First-principles data

Task: estimate the RPBE//r2SCAN+rVV10 result for the reaction O-H* + SiMe3(NMe2) → O-SiMe3* + HNMe2 (first ligand exchange) on α-quartz SiO2(10-10) with 7.6 vicinal silanols per nm² (1.31 nm² cell) (remark: r2SCAN+rVV10 missed its lab check on barriers; a barrierless path may exist; a higher saddle may lie on the way; a lower path may exist; the saddle covers only a later part of the step).
Answer: energy barrier measured from the start of the path 1.29 eV and ΔE‡ measured from the infinitely separated reactants 1.43 eV

Task: estimate the HSE06-D3(BJ)//r2SCAN+rVV10 result for the reaction Si-H* + Hf(MeCp)2Me(OMe) → Si-Me* + HfH(MeCp)2(OMe) (Hf(MeCp)2Me(OMe) = methoxo(methyl)bis(methylcyclopentadienyl)hafnium) on Si(100)-(2×1):H with one H per dimer atom (1.18 nm² cell) (remark: r2SCAN+rVV10 missed its lab check on barriers).
Answer: activation barrier from the adsorbed state 1.34 eV and transition-state level, with the zero of energy at the separated reactants 0.49 eV